Calculated properties

compound  space group  theory  density of states at the Fermi level [per eV per atom]
HfNbV  Imma  DFT-r2SCAN  1.23
Ti4V2In5  P2/m  DFT-r2SCAN  0.35
Sc$_4$Sb$_2$O  I4/mmm, tetragonal  DFT-r2SCAN  0.53
Sr$_2$CdZn$_4$Sn$_3$  P-4m2, tetragonal  DFT-r2SCAN  0.28